YCo3Ni2 (P6/mmm, #191) by r²SCAN -> bulk modulus B0 137 GPa
KPtIn3(101) surface (Pnma, #62) by RPBE (remark: on (101), next to K and Pt) -> Ea(H2(g) dissociative adsorption, RPBE) 0.64 eV, DFT-RPBE transition state energy for dissociative chemisorption of H2 0.64 eV
AgZr7O16 (P1) by r²SCAN -> G 93 GPa, E 241 GPa
witherite (barium carbonate) (Pnma, #62), (101) surface by r2SCAN+rVV10 -> γ_surf 0.56 J/m²
Ag16BiGa8Al7Te32 (I-4, #82) by r2SCAN+rVV10, harmonic -> r2SCAN wavenumber of the lowest Γ-point optical phonon (negative when imaginary) 20 cm-1, maximum Γ-point phonon frequency ω_max (r²SCAN, no non-analytic term correction) 316 cm-1, r²SCAN minimum phonon frequency (negative if imaginary, otherwise set to 0) 0 cm-1, upper limit of the r2SCAN phonon spectrum 316 cm-1, r2SCAN phonon frequency averaged over all modes 126 cm-1, edge wavenumber ratio ν_high/ν_low for the first gap in the r2SCAN lattice vibration spectrum (1 in the absence of a gap) 1.27
Pd5B (P21/c), (010) surface by RPBE -> ΔE_ads of undissociated O2 at the RPBE level -0.33 eV
TiCoGa (P-62m) by r²SCAN -> bulk modulus B0 156 GPa
PrLuSe3 (Cmcm, #63) by a search for surface states (r2SCAN+rVV10) (remark: may differ on a face or cut of like energy; 4f levels left out) -> computed extent of unoccupied surface states into the band gap 0.00 eV, computed intrusion of filled surface bands into the bulk gap 0.00 eV, computed energy range of the band gap covered by surface states 0.00 eV
InGaTeSe (P-6m2, #187) by r²SCAN -> net magnetic moment μ 0.00 Bohr magnetons per atom
ZrPdZn(11-20) surface (P63/mmc, #194) by r²SCAN -> γ_surf 1.90 J/m²
CsCl-type GdCd(211) surface (Pm-3m, #221) by r²SCAN -> workfunction 3.25 eV
Hg4CdSe5(120) surface (I-4, #82) by r²SCAN -> ionization potential 5.57 eV
RhBe16Sn7Ge8As32 (P-4, #81) by r²SCAN (remark: the magnetic order is undecided) -> net magnetic moment μ 0.01 Bohr magnetons per atom
Al2S3 (aluminium sulphide) (Cc, #9) by r2SCAN+rVV10 -> bulk modulus B0 42 GPa
Ti3FeAs2 (P-4m2, #115) by r²SCAN -> maximum on-site magnetic moment 2.37 μ_B, Js 0.00 T, absolute value of the spin polarization at EF 0.00 %, energy change from FM to the most stable non-FM ordering -261 meV per magnetic atom
Li2Ag5Cd5 (C2/m, #12) by r2SCAN+rVV10 -> cell volume per atom 17.8 Å3/atom